First-principles data

When (diisopropylamino)silane adsorbed on methylated amorphous SiO₂ with 2.8 × 10¹⁴ Si-CH₃/cm² and 1.4 × 10¹⁴ OH/cm² (SiOCH model) (A = 1.45 nm², P = 10 Pa) is calculated with transition-state theory on optB88-vdW//r²SCAN+rVV10 (remark: not checked against measurements; one patch of a glass that a learned potential made; the slab may have a lower form), the lg θeq for molecular adsorption at 250 °C, with no reactions considered is -6.2.